First-principles data

crystal & space group & system & theory & remark & result \\
\hline
an extra La atom in amorphous HfO2 & - & charge +3, mean over cells' lowest sites & r²SCAN & a learned potential made the glass & Bader charge of La 2.17 e; spin moment of the whole cell (N↑ − N↓) 0.0 Bohr magnetons \\
additional lanthanum atom in the amorphous MgSiO$_{3}$ matrix & - & total cell charge +3, mean over cells of the lowest-energy site & r²SCAN & a learned potential made the glass & Bader charge of La 2.25 e; spin moment of the whole cell (N↑ − N↓) 0.0 Bohr magnetons \\
OsAl & Pm-3m, no. 221 & La-for-Os substitution (La$_\text{Os}$) & r²SCAN & - & Bader charge on La 0.76 e; magnetic moment on the La atom 0 Bohr magnetons; Ω$_{rel}$ 17.2 Å^3; shortest La-Al interatomic distance 2.84 Å; shortest La-Os interatomic distance 2.96 Å \\
additional lanthanum atom in the amorphous Zr$_{2}$Al$_{2}$O$_{7}$ matrix & - & charge q = +3, average of all cells & r²SCAN & a learned potential made the glass & Q$_{Bader}$(La) at the saddle point of the migration path 2.13 e; total magnetic moment at the transition state of migration 0.0 Bohr magnetons; closest-atom distance from La in the transition-state configuration for migration 2.27 Å; transition-state strain energy of the glass matrix for migration 9.43 eV \\
IrAl & Pm-3m, no. 221 & vacancy-mediated migration of La, Ir-site substitutional–vacancy pair, vacancy also on the Ir site & r²SCAN & - & Bader charge on La in the most stable configuration 0.86 e; m_La, lowest-energy state 0 Bohr magnetons; defect relaxation volume in the ground state 14.5 Å^3; shortest La–Al interatomic distance in the most stable configuration 2.71 Å; shortest La–Ir interatomic distance in the most stable configuration 2.79 Å \\
an extra La atom in densified amorphous SiO2 & - & charge +1, mean over cells & r²SCAN & the glass is a bond-switching model & Q$_{Bader}$(La) at the saddle point of the migration path 1.82 e; total magnetic moment at the transition state of migration 0.0 Bohr magnetons; closest-atom distance from La in the transition-state configuration for migration 2.21 Å; transition-state strain energy of the glass matrix for migration 5.47 eV \\
additional lanthanum atom in the amorphous ZrSiO$_{4}$ matrix & - & charge q = +3, average of all cells & r²SCAN & a learned potential made the glass & Q$_{Bader}$(La) at the saddle point of the migration path 2.25 e; total magnetic moment at the transition state of migration 0.0 Bohr magnetons; closest-atom distance from La in the transition-state configuration for migration 2.21 Å; transition-state strain energy of the glass matrix for migration 5.28 eV \\